crystal & symmetry & system & theory & walk-off angle along the optimal phase-matching direction at 1064 nm [deg] & optical anisotropy Δn (1064 nm) & shortest phase-matching SHG output wavelength [nm] \\
\hline
PZT 50/50 & R3m & wavelength: 1064 & crystal optics for second-harmonic generation (r²SCAN's bands, shifted to HSE06's gap) & 0.8 & 0.086 & 524 \\